First-principles data

* (0001)-oriented wurtzite Ga0.67Sc0.33N between short-circuited silicon-terminated NiSi2(111) electrodes, 8 cation planes thick, ordered alloy with zigzag chains of the rarer cation, fluorite-type NiSi2 strained to fit the film, abrupt single-domain model, planes counted from the interface that the polarization points away from: r2SCAN+rVV10 (remark: not checked against measurements) average atoms-in-molecules (AIM) charge per cation in cation layer 1 1.69 e, average atoms-in-molecules (AIM) charge per cation in cation layer 2 1.70 e, average atoms-in-molecules (AIM) charge per cation in cation layer 3 1.70 e, average atoms-in-molecules (AIM) charge per cation in cation layer 4 1.70 e, average atoms-in-molecules (AIM) charge per cation in cation layer 5 1.70 e, average atoms-in-molecules (AIM) charge per cation in cation layer 6 1.69 e
* Pt(111)/w-Al0.67Sc0.33N(0001)/Pt(111) capacitor in short circuit, 8 cation planes thick, ordered alloy with zigzag chains of the rarer cation, fcc Pt strained to fit the film, abrupt single-domain model, polarized from bottom to top, with one N vacancy in the layer of cation plane 5 from the bottom, one per 55 Å², neutral cell, planes counted from the interface that the polarization points away from: r2SCAN+rVV10 (remark: not checked against measurements) average atoms-in-molecules (AIM) charge per cation in cation layer 1 2.23 e, average atoms-in-molecules (AIM) charge per cation in cation layer 2 2.23 e, average atoms-in-molecules (AIM) charge per cation in cation layer 3 2.23 e, average atoms-in-molecules (AIM) charge per cation in cation layer 4 2.13 e, average atoms-in-molecules (AIM) charge per cation in cation layer 5 2.06 e, average atoms-in-molecules (AIM) charge per cation in cation layer 6 2.23 e
* a shorted capacitor of polar (Pca21) HfO2 (111) between Ni(111) electrodes, 6 cation planes thick, fcc Ni strained to fit the film, abrupt single-domain model, polarization counted from cubic fluorite, planes counted from the interface that the polarization points away from: r2SCAN+rVV10 (remark: not checked against measurements) average atoms-in-molecules (AIM) charge per cation in cation layer 1 2.58 e, average atoms-in-molecules (AIM) charge per cation in cation layer 2 2.66 e, average atoms-in-molecules (AIM) charge per cation in cation layer 3 2.66 e, average atoms-in-molecules (AIM) charge per cation in cation layer 4 2.66 e, average atoms-in-molecules (AIM) charge per cation in cation layer 5 2.65 e, average atoms-in-molecules (AIM) charge per cation in cation layer 6 2.52 e
* W(111)/w-Al0.86B0.14N(0001)/W(111) capacitor in short circuit, 8 cation planes thick, ordered alloy with zigzag chains of the rarer cation, bcc W strained to fit the film, abrupt single-domain model, planes counted from the interface that the polarization points away from: r2SCAN+rVV10 (remark: not checked against measurements) average atoms-in-molecules (AIM) charge per cation in cation layer 1 2.36 e, average atoms-in-molecules (AIM) charge per cation in cation layer 2 2.37 e, average atoms-in-molecules (AIM) charge per cation in cation layer 3 2.36 e, average atoms-in-molecules (AIM) charge per cation in cation layer 4 2.36 e, average atoms-in-molecules (AIM) charge per cation in cation layer 5 2.36 e, average atoms-in-molecules (AIM) charge per cation in cation layer 6 2.36 e